With r2SCAN meta-GGA, we obtain for layered perovskite Sr2RuO4 [I4/mmm] an elongation of the equilibrium shape of 1, a flatness of the equilibrium shape of 1.17, a share of the equilibrium shape on its main form of face of 40 %, a mean surface energy of the equilibrium shape of 0.93 J/m², a formation energy of a 5 nm particle of -2.241 eV per atom and a share of the equilibrium shape on {001} of 39.5 %. With r2SCAN+rVV10, we obtain for Hg₃BeS₄(0 0 1) [I4̄2m] (remark: about 0.3 eV more on a face of like energy) a semilocal electron affinity of 4.76 eV and a semilocal ionisation energy of 5.61 eV. Calculations on Ti₂Cu₃(0 0 1) [P4/nmm] with r2SCAN meta-GGA yield an adsorption energy of F by r2SCAN of -1.475 eV. Calculations on Heusler Ni₂MnGe [Fm3̄m] with r2SCAN meta-GGA yield a largest atomic moment of 3.68 μB, a magnetisation of 1.06 T, a size of the spin polarisation at Fermi level of 21 % and a lead of parallel spins over the best other order of 83 meV per magnetic atom.